Computed values

an extra C atom in amorphous Ta2N, in one cell, at the highest saddle of the easiest endless path, with nearby atoms Ta 2.01, Ta 2.02, Ta 2.21, Ta 2.25, Ta 2.51 Å away, without zero-point energy; PBEsol on rescaled r2SCAN geometries (remark: not checked against measurements; a most stable site has a host atom moved to another place, and a lower one may have been missed; for H in metallic glasses such barriers are mostly above the measured ones; a learned potential made the glass); diffusion barrier 2.69 eV